Simulation summary

Task: estimate the HISS result for Y2PbC in P63/mmc.
Answer: DOS near EF (about ±0.2 eV) 0.307 states/eV per atom

Task: estimate the WC result for WGaP in C2, no. 5 (biaxially strained by +3% in the (001) plane).
Answer: DOS near EF (about ±0.2 eV) 0.314 states/eV per atom